Task: estimate the transition-state theory on rev-vdW-DF2//r2SCAN+rVV10 result for the reaction O-H* + SiHMe(OEt)2 → O-SiHMe(OEt)* + EtOH (first ligand exchange) on α-cristobalite SiO2(101) with 4.9 single silanols per nm² (1.63 nm² cell) (remark: r2SCAN+rVV10 missed its lab check on barriers).
Answer: decadic logarithm of the unimolecular rate constant (s⁻¹) for reaction of the adsorbed complex at 100 °C -0.8, decadic logarithm of the unimolecular rate constant (s⁻¹) for reaction of the adsorbed complex at 200 °C 2.1, decadic logarithm of the unimolecular rate constant (s⁻¹) for reaction of the adsorbed complex at 300 °C 3.9 and decadic logarithm of the unimolecular rate constant (s⁻¹) for reaction of the adsorbed complex at 400 °C 5.3

Q: What does transition-state theory on rev-vdW-DF2//r2SCAN+rVV10 give for the reaction N-H* + HfBr4 → N-HfBr3* + HBr (first ligand exchange) on β-Si3N4(0001) with 6.0 NH2 and 6.0 NH per nm² (1.50 nm² cell) (remark: r2SCAN+rVV10 missed its lab check on barriers; a lower path may exist; the products lie above the transition state)?
A: The log k (base 10, s⁻¹) referenced to the adsorbed state, T = 300 °C is 6.5 and the log k (base 10, s⁻¹) referenced to the adsorbed state, T = 400 °C is 7.3.